DFT results

| Crystal | Symmetry | Theory | θ_D^el [K] |
|---|---|---|---|
| NbGaO₄ | C2/m, #12 | DFT-r2SCAN | 526.4 |
| NbVN2 | Pmc21 | DFT-PBEsol | 874.9 |
| LiIrS2 | P-3m1 | DFT-PBEsol | 337.8 |
| Sc2InYN4 | Cmmm | DFT (LDA) | 658.0 |
| AuPt₂Hf | I4/mmm, #139 | DFT-HSE06 | 289.5 |
| NbLaCa₂O₆ | R3, #146 | DFT-PBEsol | 441.1 |
| ordered Sr₀.₅Ba₀.₅Br | R-3m, #166 | DFT-HSE06 | 113.8 |
| Ge₃TiO₈ | Pmmm, #47 | DFT-PBEsol | 733.4 |
| BiIr₂Ti₂Sb | P-4m2, #115 | DFT-PBEsol | 278.9 |
| ZrCaSiGeO₇ | P1, #1 | rigid-ion Morse (force field) | 577.2 |
| Ba2Te2SeS3 | Fmm2 | PET-OMAD-S (machine-learned potential) | 193.3 |
| Ru₇Nb | Cmm2, #35 | DFT-PBEsol | 534.9 |
| CuAuBa | P-6m2, #187 | DFT-HSE06 | 169.0 |
| IrTi₂ | I4/mmm, #139 | DFT-PBEsol | 422.1 |
| TiMo3 | P4/mmm | DFT-r2SCAN | 385.6 |
| CuScY₂ | P4mm, #99 | DFT-PBEsol | 265.4 |
| NiTa | P4/nmm, #129 | HISS | 380.3 |
| Rb₂IBrF₂ | Cmcm, #63 | N12 | 135.2 |
| ZnSr₂AsSb | P2₁/m, #11 | MACE-MPA-0 (machine-learned potential) | 194.3 |
| GaTiZr₂ | P4/mmm, #123 | DFT-PBEsol | 370.6 |
| PdPtMgSi | F-43m, #216 | DFT-PBEsol | 221.8 |
| AlAuTa₂ | P4/mmm, #123 | HSEsol | 313.3 |
| VZnO₃ | Cmcm, #63 | DFT-HSE06 | 399.8 |
| ordered Ga₁.₅In₀.₅S₃ | R3, #146 | DFT-PBEsol | 316.2 |
| Sn7Si9 | R3m | DFT-PBEsol | 296.6 |
| CaWSeO3 | P1 | PET-OMAD-S (machine-learned potential) | 255.1 |
| HfCuTlSe₃ | Cmcm, #63 | DFT-PBEsol | 204.8 |
| AgScSe2 | I-42d | DFT-PBEsol | 133.1 |
| Cd₂NiRh | P4/mmm, #123 | DFT-PBEsol | 310.3 |
| ZrLaAs₂ | R-3m, #166 | DFT-PBEsol | 329.4 |
| Ca₃SSe₂ | P-3m1, #164 | DFT-PBEsol | 367.6 |
| Ag₆SrF₈ | R-3, #148 | DFT-PBEsol | 175.6 |